First-principles data

NbIr(100) (P4/mmm)/Ag4SiO4(101) (P42/n) junction; r2SCAN+rVV10; shortest distance across 2.06 Å; interface dipole -0.706 eV
CeO2(111) (Fm-3m)/BaSe(100) (Fm-3m) junction; r2SCAN+rVV10; work of separation 0.526 J/m²; shortest distance across 2.68 Å; interface dipole 0.328 eV
NbRu(101) (P4/mmm)/PbClF(001) (P4/nmm) junction; r2SCAN+rVV10; shortest distance across 2.41 Å; interface dipole -0.795 eV
CaAuIn [Pnma, no. 62]; r²SCAN; bulk modulus 65 GPa
Au(100) (Fm-3m)/CaIn2P2(0001) (P63/mmc) stack, coincidence cell 2; r2SCAN+rVV10 with HSE06 band edges (remark: this method failed a lab check: a barrier's change between two metals on one substrate); electron barrier 1.12 eV; hole barrier 0.0179 eV
Ag3Sn(001) (Pmmn)/Y2BiO2(001) (I4/mmm) junction; r2SCAN+rVV10; work of separation 2.29 J/m²; shortest distance across 2.88 Å; contact potential 0.361 eV
ZnO(10-10) (P63mc)/MgO2H2(0001) (P-3m1) interface; r2SCAN+rVV10 with HSE06 band edges; valence offset (film less substrate) 1.67 eV; conduction offset (film less substrate) -2.35 eV
GaO2H(100) (Pnma)/Ga2O3(100) (C2/m) junction; r2SCAN+rVV10; work of separation 0.638 J/m²; shortest distance across 1.99 Å; interface dipole -0.440 eV
NaYS2(0001) (R-3m)/CaS(100) (Fm-3m) interface, coincidence cell 2; r2SCAN+rVV10 with HSE06 band edges; valence offset (film less substrate) 0.728 eV; conduction offset (film less substrate) 0.514 eV
Au(110) (Fm-3m)/Ba2MgWO6(110) (Fm-3m) stack, coincidence cell 3; r2SCAN+rVV10 with HSE06 band edges (remark: this method failed a lab check: a barrier's change between two metals on one substrate); electron barrier 1.72 eV; hole barrier 2.56 eV
P4/nmm ThOTe(001) on F-43m BN(100); r2SCAN+rVV10 with HSE06 band edges; valence offset (film less substrate) 0.784 eV; conduction offset (film less substrate) -4.47 eV
monolayer MoS2 on NiAl(110); r2SCAN+rVV10; unrelaxed work of separation 0.750 J/m²; spacing 2.37 Å; work function of the contact 4.82 eV; change of vacuum level on adding the sheet 0.0289 eV
ZrGe2(010) (Cmcm)/TiC(100) (Fm-3m) junction; r2SCAN+rVV10; work of separation 2.46 J/m²; shortest distance across 1.99 Å; contact potential -0.988 eV
P-3m1 Mg3Sb2(0001) on P63/mmc MoSe2(0001); r2SCAN+rVV10 with HSE06 band edges; valence offset (film less substrate) 1.34 eV; conduction offset (film less substrate) 0.458 eV
Bi3Au on amorphous HfO2; r²SCAN (remark: a learned potential made the glass; this method failed a lab check: effective work function on HfO₂); effective work function 4.35 eV
F-43m YPtSb(100) on P21/c TaON(11-1); r2SCAN+rVV10; work of separation 1.27 J/m²; shortest distance across 2.10 Å; interface dipole -0.372 eV
Hf2ZnN [Cmcm]; r2SCAN, for its lowest face; surface energy 1.66 J/m²; work function 4.65 eV
InxGa1−xAs (x = 0.5)/InxAl1−xAs (x = 0.5) interface, (001) orientation, at the in-plane lattice constant of In0.375Al0.625As; HSE06 with spin–orbit coupling; electron barrier from the first layer into the second 0.492 eV; hole barrier from the first layer into the second 0.272 eV; calculated first layer's gap 0.703 eV; calculated second layer's gap 1.47 eV
Mo(110) deposited on LiYF4(112); r2SCAN+rVV10 with HSE06 band edges; electron barrier 3.84 eV
I4/mcm Mo5Ge3(101) on P21/c MoO2(100), fit 2; r2SCAN+rVV10; work of separation 2.18 J/m²; shortest distance across 1.97 Å; contact potential 0.187 eV
Fm-3m TiN(100) on P4/nmm BiOF(001); r2SCAN+rVV10 (remark: this method failed a lab check: work of separation); work of separation 0.788 J/m²
Ca6N3ClF2 [P-3m1]; r²SCAN; bulk modulus 71 GPa
PbClF(001) (P4/nmm)/Ca4Sb2O(001) (I4/mmm) junction; r2SCAN+rVV10; work of separation 0.475 J/m²; shortest distance across 2.84 Å; interface dipole 0.566 eV
BeTe(001)–ErSb interface; r2SCAN with HSE06 band edges (remark: this method failed a lab check: a barrier's change between two contacts on one III–V crystal; this method failed a lab check: a barrier's change between two nitrides or other such compounds on Si or Ge; 4f levels left out); electron barrier 2.03 eV; hole barrier 0.381 eV
BaAgSb(0001) (P63/mmc)/CdTe(111)B (F-43m) interface, coincidence cell 3; r2SCAN+rVV10 with HSE06 band edges; valence offset (film less substrate) 1.32 eV; conduction offset (film less substrate) 0.387 eV
ScB2(10-11) (P6/mmm)/LaMg3(111) (Fm-3m) junction; r2SCAN+rVV10; work of separation 2.45 J/m²; shortest distance across 2.35 Å; contact potential 0.0854 eV
2D heterostructure SnSe2/BiOBr; HSE06 with r2SCAN's spin-orbit shift; calculated lower sheet's gap 3.08 eV; calculated upper sheet's gap 1.45 eV
Na(100) (Im-3m)/GeO2(100) (P42/mnm) junction, coincidence cell 2; r2SCAN+rVV10 (remark: this method failed a lab check: work of separation); work of separation 0.977 J/m²
BaZrO3(100) (Pm-3m)/Ba5Sb4(100) (Cmce) junction; r2SCAN+rVV10; work of separation 0.897 J/m²; shortest distance across 2.77 Å; interface dipole -1.74 eV
CuInS2(101) (I-42d)/InAs(110) (F-43m) interface; r2SCAN+rVV10 with HSE06 band edges; valence offset (film less substrate) -0.226 eV; conduction offset (film less substrate) 0.672 eV
LaRhO3(100) (Pnma)/SiC(110) (F-43m) junction; r2SCAN+rVV10; work of separation 4.32 J/m²; shortest distance across 1.64 Å; interface dipole -1.11 eV
Au3Ir on amorphous HfSiO4; r²SCAN (remark: a learned potential made the glass); work function of the parted electrode 5.10 eV; unrelaxed work of separation 0.290 J/m²